ordered Si0.5Ge0.5 (Imm2, no. 44), biaxially strained by -2.25% in the (100) plane / GFN1-xTB (tight binding) / lowest zone-center optical phonon frequency (negative if imaginary) 77.09 cm^-1
antifluorite Mg2Pb, ε_[001] = -1.5%, uniaxial / EAM (force field) / lowest zone-center optical phonon frequency (negative if imaginary) 154.6 cm^-1
Mg3SbBi (P3m1), -0.8% biaxial strain in the (0001) plane / DFT-PBEsol / lowest zone-center optical phonon frequency (negative if imaginary) 66.15 cm^-1
δ′-NbN, ε_[0001] = +1%, uniaxial / PET-OMAD-S (machine-learned potential) / lowest zone-center optical phonon frequency (negative if imaginary) 183.8 cm^-1